Simulation summary

* Rh in Fm-3m, step edge parallel to [011] between (100) terraces, obtained from the unreconstructed stepped (11 -1 1) surface with single-layer steps and 14.7 Å terraces: DFT (PBEsol) (remark: the same calculation in r2SCAN+rVV10 missed its lab check) formation energy per step-edge period 229 meV, E_step per unit length 85.9 meV/Å
* the reaction Mo(C2H5)F* → Mo(C2H5)* + F* on Mo(110): harmonic transition-state theory on rev-vdW-DF2 (remark: this method missed its lab check on barriers) log10 kf(200 °C) in s⁻¹ 5.5, log10 kf(300 °C) in s⁻¹ 6.8, log10 kf(400 °C) in s⁻¹ 7.7, 300 °C reverse rate constant per site at unit coverages, log10(k/s⁻¹) 11.2
* amorphous TiO2 with 4.1 OH/nm², reaction O-[C3H9Si]* + MoO2Cl2 → O-MoOCl2(O[C3H9Si])* at a full inhibitor layer of (dimethylamino)trimethylsilane (bound by SiMe3(NMe2) + H* → SiC3H9* + C2H7N; 3.4 per nm²), less one molecule per cell,, 1.46 nm² supercell, gas pressure 10 Pa: transition-state theory on r²SCAN+rVV10 (remark: not checked against measurements; one patch of a glass that a learned potential made; the product can fall back, so it assumes a further step that takes 1 s; with estimated vibrations) log₁₀ of the net reaction rate per surface site (s⁻¹) at 250 °C, side reactions ignored -8.7, log₁₀ of the net reaction rate per surface site (s⁻¹) at 400 °C, side reactions ignored -7.9, log₁₀ of the net reaction rate per surface site (s⁻¹) at 550 °C, side reactions ignored -9.0
* bulk In2O3 in Ia-3, etch reaction 1/2 In2O3(s) + 3 CF3COOH(g) → In(CF3COO)3(g) + 1.5 H2O(g): HSE06-D3(BJ)//r²SCAN+rVV10 (remark: only r2SCAN+rVV10 has a lab check's verdict) energy of the overall reaction per atom removed 0.54 eV
* w-AlN, defect pair of a vacant Al site and a vacant N site (Va_Al–Va_N), charge +3, spin 3/2, about Cs symmetry, nucleus: Al with 4 N at 1.89 to 1.90 Å, 2.84 Å from the atom with the most spin: hybrid DFT (HSE06) (remark: a state with opposed spins is lower; the ground state is unsure; the isotropic part lacks core polarization) isotropic hyperfine parameter a for ²⁷Al 2.43 MHz, axial hyperfine coupling constant b of ²⁷Al with A∥ = a + 2b 0.19 MHz
* HNMe2 adsorbed on dried amorphous SiO2, with strained, exposed Si and 1.4 free OH per nm², molecular adsorption, coverage 0.69 nm⁻²: HSE06-D3//r²SCAN+rVV10 (remark: the same calculation in r2SCAN+rVV10 missed its lab check; one small patch, and a learned potential made the glass; the surface is metastable, as it has a lower form) binding energy to the surface (negative if bound) -1.96 eV
* clean RuAl(110), surface Ru atom (bonded to 6 Al and 4 Ru, and to 2 C and Ni of the adsorbate; 0.2 Å above the adsorbate-free surface's top heavy atom; one of 2 alike) beside intact adsorbed NiCp2, surface coverage 1.00 nm⁻²: RPBE ΔSCF on r²SCAN+rVV10 geometries (remark: its lab check passed, but had no case like this; partly dissociated, with a bond stretched by over 18%) Ru 3d5/2 core-level shift with respect to the substrate line 0.36 eV
* bare tungsten(110), reaction [C8H20NSi]* + HfCp(NMe2)3 → NMe2* + [C8H20NSi]Hf(C5H5)(NMe2)2* (HfCp(NMe2)3 = (cyclopentadienyl)tris(dimethylamido)hafnium) at a full inhibitor layer of butyl(dimethylamino)dimethylsilane (bound by SiMe2(nBu)(NMe2) → SiC8H20N* + ½ H2; 2.0 per nm²), 1.48 nm² supercell, gas pressure 10 Pa: transition-state theory on rev-vdW-DF2//r²SCAN+rVV10 (remark: not checked against measurements; a structure isn't fully relaxed; from a constrained structure, not a true saddle; with estimated vibrations) log10 of the surface reaction rate constant relative to the adsorbed state, k in s⁻¹, T = 250 °C -36.2